Computed values

formula, space group, case, functional, remark, result
HF2⁻-induced cleavage of the Si-C bond of SiF3-CH2NH2 in water (cluster model of an as-deposited or plasma-treated low-k film), -, "associative pathway, 3 additional explicit waters, etchant concentration 1 mol/L", ωB97M-V/SMD//B3LYP-D4, "this method missed its lab check; no saddle was found, so a constrained structure stands in for it", "Gibbs energy of the first transition state relative to the separated reactants (Si-F forms, 25 °C) 12.4 kJ/mol"
HF-mediated Ge–O bond cleavage of Ge(OH)3-OH in water, -, "associative pathway, 3 additional explicit waters, etchant concentration 1 mol/L", DLPNO-CCSD(T)/CBS//B3LYP-D4 plus ωB97M-V/SMD solvation, this method missed its lab check, "Gibbs energy of the reactant complex relative to the separated reactants (25 °C) 20.4 kJ/mol; Gibbs energy of the second intermediate relative to the separated reactants (adduct, 25 °C) 14.3 kJ/mol; Gibbs energy of the product complex relative to the separated reactants (25 °C) 8.5 kJ/mol"
3-atom nickel nucleus on the surface of monolayer MoTe2, -, most stable of the structures adsorbed flat, r2SCAN+rVV10, an atom lies within the surface; the flat form isn't level, shortest Ni-Ni distance within the cluster 2.49 Å; shortest distance to a surface Mo atom 2.36 Å; net Bader charge on the cluster -0.49 e; net Hirshfeld spin moment on the cluster 0.0 μB; adhesion energy against the free cluster frozen in this shape (positive if bound) 7.83 eV
hydroxylated (0001) surface of α-Al2O3 at a bridging OH coverage of 15.3 nm⁻², -, "band of the Al-O stretch of OH bonded to two Al (3 modes per cell) at the reacting site after the step O-H* + HfI4 → O-HfI3* + HI, lateral cell size 1.4 nm²", DFT (PBEsol), "such values missed their lab check in r2SCAN+rVV10; the product may have lower forms; less sure, as it couples to atoms that were held", harmonic wavenumber (intensity-weighted mean) 666 cm-1
Si(100)-(2×1):Cl with one Cl per dimer atom, -, "etch step Cl2(g) → Cl (held as an anion, near the surface but with no covalent bond to it) + Cl (on the site's neighbour Si and the site's own Si), with the surface's Si-Si (the named bond) parted (the first reaction of Cl2 near the Si-Si back bond of (*Ge)(*Si)SiCl2; once the site has reacted with 1 Cl2; Ge in place of one of the site's Si neighbours), periodic slab with a lateral area of 1.18 nm²", rev-vdW-DF2//r2SCAN+rVV10, r2SCAN+rVV10 missed its lab check on barriers; another bond may react more easily; includes the strain of a crowded layer, activation barrier (from the adsorbed state) 0.72 eV; transition-state energy (relative to the separated reactants) 0.50 eV; reverse barrier 0.28 eV; overall barrier (largest rise from any state to a later one) 0.72 eV
wurtzite GaN, P63mc, "Cd(Ga)–F(N) center, lowest-energy structure taken separately for each charge", hybrid DFT (HSE06), not checked against measurements, transition level above valence band (+1/-1) 3.09 eV; pressure coefficient of the transition level's height above the valence band (+1/-1) 0 meV/GPa; pressure coefficient of the transition level's depth below the conduction band (+1/-1) 39 meV/GPa
β-Si3N4(10-10) surface with 4.5 NH2 groups and 4.5 NH groups per nm², -, "etch step (*N)3SiF + HCl(g) → (*N)2SiClF + *NH (HCl breaking the Si-N back bond), periodic slab with a lateral area of 1.32 nm²", HSE06-D3(BJ)//r2SCAN+rVV10, r2SCAN+rVV10 missed its lab check on barriers; a higher saddle may lie on the way; a proton is already shared or passed in the adsorbed state, activation barrier (from the adsorbed state) 2.24 eV
rock-salt Zn0.67Mg0.33O with 4.17% Ga substitution and 2.08% compensating cation vacancies (both per cation site), -, "no applied stress, one SQS realization with cell contents Zn29Mg16Ga2O48", DFT (r2SCAN), not checked against measurements, lattice constant a 4.242 Å
clean AlN(10-10), -, "ordered monolayer of the sulfonic acid C18H38O3S (R-SO3H → RSO3* + H*, R = octadecyl, H* on a surface anion)", optB88-vdW on rev-vdW-DF2 geometries, this kind of calculation missed its lab check, "packing density with the lowest energy per molecule (out of 2.59, 3.24 and 4.32) 3.24 molecules/nm²"
amorphous In-Ga-Zn oxide (In:Ga:Zn = 2:1:2), -, "O atom (bonded to 2 In and 1 Zn; 3.86 Å from the defect) at an O vacancy (charge +2; the missing O was bonded to 2 In and 1 Ga; nearest metals Ga at 2.0 Å, In at 2.2 Å, In at 2.5 Å, Ga at 3.3 Å and Zn at 3.6 Å)", LAK on r2SCAN geometries, such values missed their lab check; a learned potential made the glass; includes a lasting rearrangement of the glass, quadrupole coupling C_Q of ¹⁷O 1.84 MHz
4H-SiC substrate with its polar faces covered by nitrided SiO2, -, C atom (bonded to 4 Si at 1.86 to 2.00 Å; 2.8 Å from the defect's centre; 1.3 Å into the 4H-SiC from the interface at the Si face (0001) of 4H-SiC) at interstitial H (charge -1; 1.5 Å into the amorphous SiO2 from the interface at the Si face (0001) of 4H-SiC) in a stack, hybrid DFT (HSE06), one small model of the interface; includes a wider rearrangement of the stack; atoms move off their sites, intrinsic-atomic-orbital (IAO) charge of C (ground state) -1.03 e
rutile TiO2, -, "Hg(Ti) defect, total magnetic moment 0 μB for q = 0 and 1 μB for q = -1, metastable configuration at q = 0", DFT (r2SCAN), "one charge is never the lowest (negative U); depends on the cell's size; such barriers missed their lab check, and real ones can be far lower", Marcus capture barrier (electron capture at charge 0) 0.50 eV